DFT results

## amorphous InGaZnO4 (cooled at 270 K/ps), O atom (neighbours Zn at 1.97 Å (which has 4 O), In at 2.18 Å (6 O), In at 2.21 Å (5 O), In at 2.27 Å (4 O); 2.56 Å from the defect) at an O vacancy holding one H (charge 0; as H on metal; the missing O was bonded to 2 In and 1 Ga; nearest metals In at 2.0 Å, Zn at 2.2 Å, Zn at 2.6 Å, Zn at 2.7 Å and Ga at 2.9 Å)
LAK on r2SCAN geometries results
remark: not checked against measurements; a learned potential made the glass; it may ionize in a larger cell
¹⁷O isotropic hyperfine coupling constant: -142 MHz
¹⁷O HFC tensor principal value of least magnitude: -128 MHz
intermediate-magnitude principal value of the ¹⁷O hyperfine tensor: -129 MHz
largest-magnitude ¹⁷O A-tensor principal component: -169 MHz